tin titanium oxide SnTiO$_2$ in R$\bar{3}$m by SevenNet-l3i5 (machine-learned potential) → E$_f$ -2.06 eV atom⁻¹
Sc$_2$Se$_2$Te in R3m by LDA (remark: doubtful: it includes the strain energy of another functional's geometry) → E$_f$ -1.52 eV atom⁻¹
gold strontium tin oxide Au$_2$SrSnO$_4$ in P$\bar{3}$m1 by MACE-MPA-0 (machine-learned potential) → E$_f$ -1.22 eV atom⁻¹
gold indium vanadium selenide AuInV$_4$Se$_8$ in F$\bar{4}$3m by PBEsol → E$_f$ -0.54 eV atom⁻¹
Ti-Ir-Al compound TiIr$_4$Al in F$\bar{4}$3m by MACE-MPA-0 (machine-learned potential) → E$_f$ -0.21 eV atom⁻¹
barium lead oxide Ba$_4$PbO$_5$ in I4/mmm by PBE → E$_f$ -2.18 eV atom⁻¹
VTi3Si8 in Amm2 by rSCAN (remark: doubtful: it includes the strain energy of another functional's geometry) → E$_f$ -0.48 eV atom⁻¹
MnCo3 in Pm-3m by r2SCAN+rVV10 → E$_f$ 0.00 eV atom⁻¹
zirconium tungsten oxide ZrWO$_4$ in P2/c by PBEsol (remark: doubtful: it includes the strain energy of another functional's geometry) → E$_f$ -2.47 eV atom⁻¹
LuYSc2O6 in P4/mmm by PBE → E$_f$ -2.98 eV atom⁻¹
Al$_4$PN$_2$Sb in Pmm2 by PBE (remark: doubtful: it includes the strain energy of another functional's geometry) → E$_f$ -0.48 eV atom⁻¹
MoGeSi in I4mm by r²SCAN (remark: doubtful: it includes the strain energy of another functional's geometry) → E$_f$ -0.25 eV atom⁻¹
Ta$_2$SiC in P4/mmm by PBE → E$_f$ 0.09 eV atom⁻¹
tin carbide Sn$_9$C in Cm by PET-OMAD-S (machine-learned potential) → E$_f$ 0.28 eV atom⁻¹
Fe-Au-Ni compound FeAuNi$_2$ in R$\bar{3}$m by SevenNet-0 (machine-learned potential) → E$_f$ 0.17 eV atom⁻¹
GaB$_4$P$_5$ in Cm by PBEsol → E$_f$ -0.31 eV atom⁻¹
GaIn$_5$PAs$_5$ in P3m1 by MACE-MPA-0 (machine-learned potential) → E$_f$ -0.24 eV atom⁻¹
cadmium aluminum tin oxide CdAl$_2$SnO$_6$ in P$\bar{6}$m2 by SCAN (remark: doubtful: it includes the strain energy of another functional's geometry) → E$_f$ -1.82 eV atom⁻¹
HgInAlTe4 in I-4 by PET-OMAD-S (machine-learned potential) → E$_f$ -0.30 eV atom⁻¹
tantalum molybdenum titanium carbide Ta$_2$Mo$_2$TiC$_5$ in I4/mmm by SevenNet-l3i5 (machine-learned potential) → E$_f$ -0.43 eV atom⁻¹
α-quartz germanium dioxide in P3$_2$21 by LDA → E$_f$ -1.90 eV atom⁻¹; vs experiment: formation enthalpy = -551 kJ/mol (hexagonal, 298 K)
orthorhombic silicon disulfide by PBE+D3(BJ) → E$_f$ -0.74 eV atom⁻¹; vs experiment: formation enthalpy = -250.6 kJ/mol (298 K)
vanadium chromium silicide VCrSi$_4$ in P2 by PBE → E$_f$ -0.41 eV atom⁻¹
magnesium cadmium copper oxide MgCdCu$_4$O$_6$ in Cm by PBE → E$_f$ -0.85 eV atom⁻¹
WVS₂Se₂ in P3m1 by r2SCAN+rVV10 (remark: doubtful: it includes the strain energy of another functional's geometry) → E$_f$ -0.87 eV atom⁻¹
Al$_2$TeSe in R3m by PBE+D3(BJ) → E$_f$ -0.44 eV atom⁻¹
PdNi3GeSi in Pmma by MACE-MPA-0 (machine-learned potential) → E$_f$ -0.39 eV atom⁻¹
Ti2HfVSi8 in C222 by r²SCAN → E$_f$ -0.47 eV atom⁻¹
Cs2SiSe4 in C2/m by PBE+D3(BJ) → E$_f$ -0.88 eV atom⁻¹
Sn$_2$NbS$_4$Se$_2$ in P3m1 by PBE+D3(BJ) → E$_f$ -0.62 eV atom⁻¹
Ti-Rh-Cu-Al compound TiRhCu$_2$Al$_8$ in P422 by rSCAN (remark: doubtful: it includes the strain energy of another functional's geometry) → E$_f$ -0.23 eV atom⁻¹
GaS (gallium(II) sulfide) in R$\bar{3}$m by vdW-DF-cx → E$_f$ -0.78 eV atom⁻¹; vs experiment: GaS (P63/mmc): formation enthalpy = -209.2 kJ/mol (298.15 K)